Simulation summary

- Al$_7$BN$_8$ (Cm), substitutional Si on the N site (Si$_{\mathrm{N}}$), an ordered alloy, on the 2a site with 1 B + 3 Al neighbours at a mean 1.83 Å: r²SCAN d$_{min}$(Si–N), q = +5 1.78 angstrom, off-center distance of the Si dopant, charge state +5 1.56 angstrom, d$_{min}$(Si–N), q = +4 1.80 angstrom, off-center distance of the Si dopant, charge state +4 1.41 angstrom, d$_{min}$(Si–N), q = +3 1.86 angstrom, off-center distance of the Si dopant, charge state +3 1.30 angstrom